## gaseous Nb(OH), name: hydroxoniobium
ωB97M-V//ωB97X-D3(BJ) results
remark: not checked against measurements
vertical ionization energy: 6.72 eV
ionization energy (adiabatic): 6.47 eV
E(neutral) − E(anion) with both at the neutral equilibrium geometry: 0.70 eV
adiabatic electron affinity Eea: 0.74 eV
vertical detachment energy of the anion: 0.76 eV

## InGaZnO4 (amorphous, quench rate = 3 K/ps), Ga atom (bonded to 4 O; 2.78 Å from the defect) at an O vacancy holding one H (charge -1; as H on metal; the missing O was bonded to 3 In; nearest metals In at 1.9 Å, In at 1.9 Å, In at 2.0 Å, Zn at 2.9 Å and Ga at 3.5 Å)
HSE06 on r2SCAN geometries results
remark: such values missed their lab check; a learned potential made the glass; metals trap two of the electrons, and in HSE06 such forms are almost never as stable as charge +1; includes a lasting rearrangement of the glass
NQCC C_Q for Ga-71: 16.8 MHz

## single Ag atom adsorbed on Si(111) with a monolayer of H (one atop each top-layer Si atom)
transition-state theory on rev-vdW-DF2 with r2SCAN+rVV10's prefactor results
remark: the same calculation in r2SCAN+rVV10 missed its lab check on barriers; only a scale, as the barrier is under 3 kT
per-path rate constant for hopping in the lowest-barrier direction at 100 °C: 1.9e+11 s⁻¹
per-path rate constant for hopping in the lowest-barrier direction at 250 °C: 3.7e+11 s⁻¹
per-path rate constant for hopping in the lowest-barrier direction at 400 °C: 5.4e+11 s⁻¹

## aqueous-phase scission of the silicon–germanium bond in SiH(OH)2-GeH3 (a molecular model for SiGe) by the HF2⁻ ion, associative pathway, 3 additional explicit waters, etchant concentration 1 mol/L
r2SCAN-D4/SMD//B3LYP-D4 results
remark: this method missed its lab check; the change with temperature is unreliable; ωB97M-V's barriers for Ge and SiGe are far above those from measured etch rates
log10 of the pseudo-first-order Eyring rate constant per bond in s⁻¹ at 80 °C and 1 mol/L etchant: 5.2

## the gas-phase dissociative electron attachment e⁻ + VF → V⁻ + F
ωB97M-V//ωB97X-D3(BJ) results
remark: not checked against measurements
reaction threshold energy from thermochemistry at 0 K: 5.10 eV

## amorphous HfSiO4 network, one N2 molecule, energetically preferred site in one glass model, centered 2.97 Å from the nearest atom of the unperturbed network, closest approach N–Hf at 2.65 Å
PBE0-D3(BJ) on r2SCAN+rVV10 geometries results
remark: not checked against measurements; a learned potential made the glass
binding energy of the dissolved species in the host (free gas as zero, negative if bound): -0.34 eV

## surface-hydroxylated m-HfO2(-111), θ(terminal OH) = 2.3 nm⁻², θ(bridging OH) = 2.3 nm⁻², etch step *Hf + *OH + HCl(g) → *Hf-Cl + H2O(g) (HCl turning OH into H2O), 1.31 nm² slab cell
r2SCAN+rVV10 results
remark: not checked against measurements; a barrierless path may exist; a better way to the gas may need less; a lower path may exist; other bonds change too
maximum energy climb along the path through desorption, from any state to a later one: 3.06 eV

## gaseous P2, name: diphosphorus
binary-encounter-Bethe (BEB) theory on Hartree-Fock orbitals with an ωB97M-V threshold results
remark: not checked against measurements
Maxwell-averaged electron ionisation rate coefficient ⟨σv⟩ at Te = 2 eV: 3.5e-16 m³/s
Maxwell-averaged electron ionisation rate coefficient ⟨σv⟩ at Te = 3 eV: 2.6e-15 m³/s
Maxwell-averaged electron ionisation rate coefficient ⟨σv⟩ at Te = 5 eV: 1.5e-14 m³/s
Maxwell-averaged electron ionisation rate coefficient ⟨σv⟩ at Te = 10 eV: 6.7e-14 m³/s

## amorphous In-Ga-Zn oxide (In:Ga:Zn = 2:1:1), Zn atom (bonded to 5 O; 2.78 Å from the defect) at an O vacancy holding two H (charge +2; as one H on metal and a hydroxyl; the missing O was bonded to 4 In; nearest metals In at 2.0 Å, In at 2.3 Å, In at 2.4 Å, In at 2.7 Å and In at 3.6 Å)
r²SCAN results
remark: such values missed their lab check; a learned potential made the glass
C_Q(⁶⁷Zn): 13.6 MHz
electric-field-gradient (EFG) asymmetry η: 0.26

## D022 Pd3Ta
RPBE + Boltzmann transport with electron-phonon scattering results
remark: the same calculation in r2SCAN missed its lab check on Hall coefficients for a constant mean free path
ordinary Hall effect (OHE) coefficient in a weak a-axis magnetic field at 295 K (negative for electrons): 4.29 ×10⁻¹⁰ m³/C
low-field ordinary Hall coeff. (295 K, B ∥ c, n-type negative): 3.54 ×10⁻¹⁰ m³/C
orientationally averaged weak-field ordinary Hall coefficient at 295 K: 4.04 ×10⁻¹⁰ m³/C
μ_Hall (295 K, e-ph scattering only, from direction-averaged quantities): 37 cm²/Vs

## gas-phase reaction GeCl3(NMe2) → GeCl3 + NMe2
ωB97M-V//PBE0-D3(BJ) results
remark: not checked against measurements
bond dissociation enthalpy (BDE) at 298 K: 297.7 kJ/mol
Gibbs energy change on reaction at 298 K and 1 bar: 241 kJ/mol
Gibbs energy change on reaction at 500 K and 1 bar: 202 kJ/mol
Gibbs energy change on reaction at 700 K and 1 bar: 164 kJ/mol

## HfO2 (polar orthorhombic Pca2₁) doped with Sr on 3.12% of the cation sublattice and charge-balanced by vacancies on 1.56% of O sites, ε_biax = +1%, (001) film, one Hf31SrO63 SQS, monodomain, axes: 1 long, 3 along P (P = 0 in fluorite)
r2SCAN+rVV10 results
remark: not checked against measurements
effective piezoelectric coefficient d33,f of a clamped film along the film normal: -4.54 pm/V

## Ir at an Ti site in a-Ti38B25N37, average over sites
PBEsol on r2SCAN geometries results
remark: not checked against measurements; a learned potential made the glass; sites were chosen for an easy hop of the host's atom
migration barrier into a neighboring Ti vacancy: 1.81 eV

## amorphous form of Ga2O3, O atom (neighbours Ga at 1.84 Å (which has 4 O), Ga at 1.88 Å (4 O), Ga at 2.04 Å (4 O); 2.99 Å from the defect) at an O vacancy holding one H (charge 0; as H on metal; the missing O was bonded to 3 Ga; nearest metals Ga at 1.8 Å, Ga at 1.9 Å, Ga at 2.1 Å, Ga at 3.1 Å and Ga at 3.3 Å)
LAK on r2SCAN geometries results
remark: a learned potential made the glass; this form is never the stable one in HSE06
s contribution to the local spin moment in the PAW sphere: 0.015 electrons
p-projected spin density integrated over the atomic PAW sphere: 0.074 electrons

## amorphous 3:1:2 indium-gallium-zinc oxide, O atom (bonded to 2 In and 2 Zn; 2.63 Å from the defect) at an O vacancy (charge 0; the missing O was bonded to 2 In, 1 Ga and 1 Zn; nearest metals Ga at 1.5 Å, In at 1.9 Å, Zn at 2.0 Å, In at 2.6 Å and Ga at 3.0 Å)
HSE06 on r2SCAN geometries results
remark: such values missed their lab check; a learned potential made the glass
C_Q(¹⁷O): 3.02 MHz

## SrF2(111) facet, reaction Sr* + 2 F* + 2 Al(CH3)3(g) → Sr vacancy + Sr(CH3)2(g) + 2 AlF(CH3)2(g) at a top Sr atom (originally bonded to 7 F), 1.29 nm² slab cell
rev-vdW-DF2//r2SCAN+rVV10 results
remark: r2SCAN+rVV10 missed its lab check on which materials etch
overall reaction energy, normalised to the number of atoms removed: 7.49 eV

## proton bound to O at the head-to-tail 90° domain wall on (101) in tetragonal PbTiO3, q = +1, defect site (0.5, 0.5, 0) in the nonpolar parent cell, 89 Å² of wall per defect
r2SCAN on r2SCAN+rVV10 geometries results
remark: not checked against measurements; the periodic cell distorts the wall's potential step; uncorrected for its images' field, which can attract the wall
energy of attraction between the defect and the domain wall (negative if they repel): 0.135 eV
absolute domain-to-domain energy difference of the defect: 0.030 eV

## bare Ru(0001), reaction [CH3O3S]* + HfCp(NMe2)3 → NMe2* + [CH3O3S]Hf(C5H5)(NMe2)2* (HfCp(NMe2)3 = (cyclopentadienyl)tris(dimethylamido)hafnium) at a full inhibitor layer of methanesulfonic acid (bound by MeSO3H → CH3SO3* + ½ H2; 5.7 per nm²), less one molecule per cell,, 1.57 nm² cell, gas at 10 Pa
transition-state theory on optB88-vdW//r2SCAN+rVV10 results
remark: not checked against measurements; from a constrained structure, not a true saddle; the final products' energy is unknown; with estimated vibrations
log10 of net reaction events per site per second at 150 °C, disregarding competing reactions: -30.9
log10 of net reaction events per site per second at 250 °C, disregarding competing reactions: -26.3
log10 of net reaction events per site per second at 350 °C, disregarding competing reactions: -23.2

## intermetallic IrSn4 (Ccce), geometry optimized at the r²SCAN level, axis convention c < a < b
HSE results
Fermi velocity averaged over the Fermi surface: 8.64 ×10⁵ m/s

## Mo2N (I41/amd), free-standing 0.79 nm thick (001) film, 12 atomic layers
RPBE on rescaled r2SCAN geometries results
N(EF): 0.492 states/(eV atom)

## protonolysis reaction NbF5 + HN(CH3)2 → Nb(N(CH3)2)F4 + HF in the gas phase
transition-state theory with Eckart tunneling on ωB97M-V//ωB97X-D3(BJ) results
remark: this method missed its lab check on rates; the pair may be trapped as a complex
log10 of the reaction efficiency k/k_coll at 100 °C in the high-pressure limit: -10.1
log10 of the reaction efficiency k/k_coll at 200 °C in the high-pressure limit: -8.9
log10 of the reaction efficiency k/k_coll at 300 °C in the high-pressure limit: -8.0
log10 of the reaction efficiency k/k_coll at 400 °C in the high-pressure limit: -7.4

## amorphous In-Zn mixed oxide with a molar In-to-Zn ratio of 5:1, O atom (bonded to 3 In at 2.04 to 2.10 Å), quenched, defect-free, sample ID 2
LAK on r2SCAN geometries results
remark: such values missed their lab check; a learned potential made the glass; the sign means little, as η is near 1
C_Q(¹⁷O): -4.29 MHz

## alpha-quartz SiO2 (P3221), Bi on Si's site, net spin 0 μB at charge +1 and 1 μB at charge 0
HISS + one-dimensional multiphonon theory with HSE06 coupling results
remark: such values missed their lab check badly, and real capture can be far faster
direct multiphonon hole capture cross-section at room temperature, charge state 0: 3.3e-18 cm²

## gas-phase dissociation WF6(PMe3)⁻ (in loosely held pieces) → WF5(PMe3) + F⁻
ωB97M-V//ωB97X-D3(BJ) results
remark: not checked against measurements
0 K dissociation energy: 3.42 eV